## substitutional Si impurity at a lattice site 3.0 Å beneath the (10$\bar{1}$0) surface of Ru
rev-vdW-DF2 results
remark: this method missed its lab check on pure metals
Si_Ru defect formation energy with chemical potentials from solid Si and solid Ru: -0.19 eV
segregation energy relative to the equivalent site 4.6 Å below the surface (negative if this site is favored): 0.10 eV

## substitutional Cu impurity at a lattice site 4.4 Å beneath the (110) surface of Mo
RPBE on rescaled rev-vdW-DF2 geometries results
remark: the same calculation in rev-vdW-DF2 missed its lab check on pure metals
Cu_Mo defect formation energy with chemical potentials from solid Cu and solid Mo: 1.06 eV

## Sb in place of one Cu atom 3.6 Å below the Cu(100) surface
BEEF-vdW on rescaled rev-vdW-DF2 geometries results
remark: the same calculation in rev-vdW-DF2 missed its lab check on pure metals
ΔE$_{sub}$ (Sb from SbH$_3$(g) − 3/2 H$_2$(g), Cu to Cu(s)): -0.84 eV
segregation energy relative to the equivalent site 5.4 Å below the surface (negative if this site is favored): 0.02 eV

## Si-terminated NbSi$_2$(10$\bar{1}$2) surface with one Si atom at 1.9 Å depth replaced by Mg
RPBE on rescaled rev-vdW-DF2 geometries results
remark: the same calculation in rev-vdW-DF2 missed its lab check on pure metals
Mg_Si defect formation energy with chemical potentials from solid Mg and solid Si: 2.01 eV
segregation energy relative to the equivalent site 4.1 Å below the surface (negative if this site is favored): 0.39 eV

## substitutional Zn at the Ir site 0.3 Å below the Al/Ir-terminated IrAl(110) surface
BEEF-vdW on rescaled rev-vdW-DF2 geometries results
remark: the same calculation in rev-vdW-DF2 missed its lab check on pure metals
Zn_Ir defect formation energy with chemical potentials from solid Zn and solid Ir: 0.65 eV
segregation energy relative to the equivalent site 4.4 Å below the surface (negative if this site is favored): -1.42 eV

## substitutional Ni impurity at a lattice site 2.4 Å beneath the (111) surface of Al
rev-vdW-DF2 results
remark: this method missed its lab check on pure metals
substitution energy E$_{sub}$ (Ni from FM bulk Ni, Al to bulk Al): -0.64 eV
segregation energy relative to the equivalent site 4.7 Å below the surface (negative if this site is favored): 0.07 eV

## Al in place of one Si atom 4.5 Å below the Si-terminated hexagonal MoSi2(10-11) surface
RPBE on rescaled rev-vdW-DF2 geometries results
remark: the same calculation in rev-vdW-DF2 missed its lab check on pure metals
Al_Si defect formation energy with chemical potentials from solid Al and solid Si: 0.09 eV

## substitutional Cu at the Si site 3.8 Å below the Co/Si-terminated CoSi$_2$(110) surface
RPBE on rescaled rev-vdW-DF2 geometries results
remark: the same calculation in rev-vdW-DF2 missed its lab check on pure metals
Cu_Si defect formation energy with chemical potentials from solid Cu and solid Si: 1.34 eV

## substitutional Sb impurity at a lattice site 5.2 Å beneath the (110) surface of Rh
RPBE on rescaled rev-vdW-DF2 geometries results
remark: the same calculation in rev-vdW-DF2 missed its lab check on pure metals
ΔE$_{sub}$ (Sb from SbH$_3$(g) − 3/2 H$_2$(g), Rh to Rh(s)): -1.38 eV

## single Pt-for-Al substitution 4.3 Å under the mixed Al–Rh termination of RhAl(110)
r2SCAN+rVV10 on rescaled rev-vdW-DF2 geometries results
remark: the same calculation in rev-vdW-DF2 missed its lab check on pure metals
Pt_Al defect formation energy with chemical potentials from solid Pt and solid Al: 3.02 eV

## Ge_W defect 1.2 Å beneath the Si-terminated surface of tetragonal WSi$_2$(112), Ge moves off-site on relaxation
rev-vdW-DF2 results
remark: this method missed its lab check on pure metals; a host atom moved far off its site; metastable, as the impurity lies lower away from the site
Ge_W defect formation energy with chemical potentials from solid Ge and solid W: 2.47 eV
segregation energy relative to the equivalent site 5.1 Å below the surface (negative if this site is favored): -1.45 eV

## tantalum in place of an molybdenum atom in amorphous MoN, arithmetic mean over sites
r²SCAN results
remark: not checked against measurements; a learned potential made the glass
E$_{sub}$ (vs. bulk Ta and bulk Mo): -1.18 eV

## Zn in place of one Si atom in the top plane of the Co/Si-terminated CoSi(100) surface
r2SCAN+rVV10 on rescaled rev-vdW-DF2 geometries results
remark: the same calculation in rev-vdW-DF2 missed its lab check on pure metals; the slab may have a lower magnetic state; the clean slab may be magnetic
Zn_Si defect formation energy with chemical potentials from solid Zn and solid Si: 1.08 eV

## one tantalum atom incorporated on the molybdenum sublattice of Mo$_3$Si at 2.4 Å below the silicon-terminated (110) face
RPBE on rescaled rev-vdW-DF2 geometries results
remark: the same calculation in rev-vdW-DF2 missed its lab check on pure metals
Ta_Mo defect formation energy with chemical potentials from solid Ta and solid Mo: -0.07 eV
segregation energy relative to the equivalent site 4.1 Å below the surface (negative if this site is favored): 0.08 eV

## O substituting for one Si atom in the top layer of the Ni/Si-terminated NiSi(010) surface, O relaxes to an off-site position, axes chosen so that b < a < c
BEEF-vdW on rescaled rev-vdW-DF2 geometries results
remark: the same calculation in rev-vdW-DF2 missed its lab check on pure metals; a host atom moved far off its site
E$_f$(O_Si) referenced to H$_2$O(g) − H$_2$(g) and solid Si: 0.66 eV
segregation energy relative to the equivalent site 5.0 Å below the surface (negative if this site is favored): -2.34 eV

## Pt_Ti in the outermost atomic layer of Ti(0001)
rev-vdW-DF2 results
remark: this method missed its lab check on pure metals; magnetic, but relaxed without spin
Pt_Ti defect formation energy with chemical potentials from solid Pt and solid Ti: -2.09 eV
segregation energy relative to the equivalent site 4.5 Å below the surface (negative if this site is favored): -0.22 eV